First-principles data

| crystal | space group | system | functional | remark | result |
|---|---|---|---|---|---|
| near-interfacial H_i defect in an a-HfO2/a-InGa3Zn2O8 stack | - | 1.2 Å inside a-InGa3Zn2O8 from interface 2, coordinated by 1 O (q = +1) or 2 Zn (q = -1), EF = EV of a-InGa3Zn2O8, H2 molecule reference | HSE | one site in one model; not converged with the cell's size; not checked against measurements | formation energy (charge -1) 3.65 eV |
| S on Mo's site in free-standing monolayer MoS2 (2H) under 2% biaxial compression | - | - | HSE | may be a broken-symmetry spin state; such sites, shapes and spins missed their lab check | net spin moment (charge 0) 0.0 μB |
| ordered In0.75Al0.25As | P-43m | point defect Mo_In, ordered alloy | DD-RSH-CAM | - | emission width at 300 K (hole capture at charge 0) 0.26 eV |
| wz-AlN with a cation-site Er concentration of 8.33% | - | stress-free, Al44Er4N48 SQS supercell, one configuration | r2SCAN+rVV10 | this method missed its lab check | electromechanical coupling kt² 8.8 % |
| Cr adatom on a free-standing 1T-PtS2 monolayer containing a single top-layer S vacancy | - | - | HSE06+rVV10 on r2SCAN+rVV10 geometries | the same calculation in r2SCAN+rVV10 missed its lab check | energy relative to the free atom (at the transition state for passing through) -0.74 eV; energy relative to an adatom on the pristine sheet (at the transition state for passing through) 0.93 eV |
| gas-phase dissociation SnMe2(SiH3)⁻ → SnMe(SiH3) + CH3⁻ | - | - | ωB97M-V//ωB97X-D3(BJ) | not checked against measurements | dissociation energy at 0 K 3.67 eV |
| Pt adatom on a free-standing 1T-PtSe2 monolayer containing a single top-layer Se vacancy | - | - | RPBE on r2SCAN+rVV10 geometries | the same calculation in r2SCAN+rVV10 missed its lab check | binding energy (at its deepest site, against the free atom, positive if bound) 4.66 eV; energy relative to the free atom (at the transition state for passing through) -1.75 eV; energy relative to an adatom on the pristine sheet (at its deepest site) -2.08 eV; energy relative to an adatom on the pristine sheet (at the transition state for passing through) 0.83 eV |
| c(4×4)β reconstruction of clean AlAs(001) | - | reaction 2 As (top layer) → As2(g) + a dimer vacancy (desorption of a group V dimer) at the two atoms of one dimer (bare As and bare As), middle dimer of the dimer group, 1.28 nm² slab cell | r2SCAN+rVV10 | for the first to leave a perfect terrace | zero-point correction to the reaction energy (to the separated products) -0.05 eV |
| electron-impact ion-pair formation from gas-phase CF3CH2CH3 producing CF3CH2⁻ and CH3⁺ | - | parent molecule: 1,1,1-trifluoropropane | ωB97M-V//ωB97X-D3(BJ) | not checked against measurements | thermochemical threshold energy at 0 K 12.25 eV |
| clean NiAl(110) slab | - | C atom (bonded to 3 H and Al; one of 2 alike) of intact adsorbed AlMe2(OiPr), adsorbed at an areal density of 1.08/nm² | PBEsol ΔSCF on r2SCAN+rVV10 geometries | its lab check passed, but had no case like this | core-level C 1s binding energy (from the Fermi level, calibrated to one measured line) 282.99 eV |
| Ag | Fm-3m | B step edge (close-packed, triangular microfacet) on the (111) face, unreconstructed monatomic step, vicinal (775) surface, terrace width 15.7 Å, Ag atom with coordination number 7 (cutoff 3.44 Å) | GGA-PBEsol | - | outward displacement from the bulk site (normal to the vicinal surface) -0.12 Å; mean change in its bond lengths from the bulk -1.6 %; centre of its occupied d states (relative to the Fermi level) -4.07 eV |
| gaseous SiMe2(iBu) | - | name: isobutyldimethylsilicon | ωB97X-D3(BJ) | - | zero-point energy 5.349 eV |